formula	symmetry	functional	real part of the dielectric function at 633 nm	imaginary part of the dielectric function at 633 nm
tetragonal CaRh4B4	P42/n	DFT (r2SCAN)	8.6	20
CaY2Ag2Al7	R-3m	DFT (r2SCAN)	-0.23	28
tetragonal ScPd5Sn	P4/mmm	DFT (r2SCAN)	-0.66	33
orthorhombic Ca2LaGa4	Immm	DFT (r2SCAN)	1.4	18
tetragonal RuCuAl2	P4/mmm	DFT (r2SCAN)	-4.8	20
rhombohedral Hf4CN3	R-3m	DFT (r2SCAN)	-11	1.8
rhombohedral Y8As4P3S	R-3m	DFT (r2SCAN)	10	8.9
BaLaPt8B2	P6/mmm	DFT (r2SCAN)	1.8	21
monoclinic Sr2BiZrO6	P21/c	DFT (r2SCAN)	5.5	0.12
cubic Li13In3	Fd-3m	DFT (r2SCAN)	-13	4.9
monoclinic Ba2Ga2Ge2P	C2/m	DFT (r2SCAN)	7.5	19
orthorhombic YMg2Sn2	Cmcm	DFT (r2SCAN)	-3.4	26
cubic Ru3Ge7	Im-3m	DFT (r2SCAN)	6.8	10
tetragonal Sc5ZnGa4	P4/mmm	DFT (r2SCAN)	-1.3	26
tetragonal Ir2CuInB	P4/mmm	DFT (r2SCAN)	6.8	15
orthorhombic Mg2NiAu8	Immm	DFT (r2SCAN)	-16	19
rhombohedral Sc4MgPtCu2	R-3m	DFT (r2SCAN)	-2.5	13
monoclinic AuTa2S6	C2/m	r2SCAN+rVV10	9.2	3.9
SrPd6Pt6	Immm	DFT (r2SCAN)	-12	18
orthorhombic Ta2AuZn	Cmm2	DFT (r2SCAN)	-4.8	21
orthorhombic La2AuGa3	Fmmm	DFT (r2SCAN)	2.2	13
tetragonal ScHfAl	I4mm	DFT (r2SCAN)	-4.0	24
tetragonal La5Ag4Au	P4/mmm	DFT (r2SCAN)	-2.6	13
monoclinic Ba2Pd6ZnGa	C2/m	DFT (r2SCAN)	5.7	19
perovskite-type TmRh3B	-	DFT (r2SCAN)	14	27
orthorhombic Y6Mg5Ge	Cmmm	DFT (r2SCAN)	-3.4	18
WC-type ZrTe	-	DFT (r2SCAN)	6.8	14
orthorhombic TaNb6Rh	Amm2	DFT (r2SCAN)	-9.5	30
monoclinic Cu2Ag3Zn7	P2/m	DFT (r2SCAN)	-19	21
MgCu4ZnIn2	P4/mmm	DFT (r2SCAN)	-7.4	29
tetragonal SrRuIrGa2	I-4m2	DFT (r2SCAN)	-1.7	12
tetragonal NdCuAl3	I4mm	DFT (r2SCAN)	2.3	27